[DFT (PBEsol)] SrCoPdO6 (P-31m), -1% uniaxial strain along [0001] (remark: doubtful: two programs disagree under PBEsol): net magnetization = 0.22 μ_B/atom
[hybrid DFT (HSE06)] RuMnBr6 (#12): net magnetization = 0.87 μ_B/atom
[PBEsol+SOC] B2 MnNi, +0.5% biaxial strain in the (001) plane: net magnetization = 2.14 μ_B/atom
[DFT (r2SCAN)] NiPt2Fe2Mn (#123) (remark: not the ground state): net magnetization = 1.95 μ_B/atom
[optB88-vdW] Fe3MnNi12 (P4/mmm): net magnetization = 1.19 μ_B/atom
[hybrid DFT (HSE06)] PtVSe2Te2 (#164), on the lattice of TaPtSe2Te2: net magnetization = 0.26 μ_B/atom
[optB88-vdW] cubic CaVO3 (Pm-3m): net magnetization = 0.07 μ_B/atom
[HSEsol] AuNi3 (#194): net magnetization = 0.72 μ_B/atom [experiment: Ni0.75Au0.25 (alloy, Fm-3m): saturation moment per atom 0.32 μB (quenched solid solution, from saturation magnetisation extrapolated to 0 K)]